{"compound": "BiNaO6Ti2", "space_group": "Fm-3m, no. 225", "method": "SevenNet-l3i5 (machine-learned potential)", "volume per atom [A^3/atom]": 12}